1. Ti5Si3 (space group P63/mcm): rVV10 length of lattice vector a 7.477 Å, cell length c 5.134 Å [experimental value: a = 7.42, c = 5.15 Å (hexagonal, reaction product grain in brazed joint, slight oxygen content, electron diffraction)]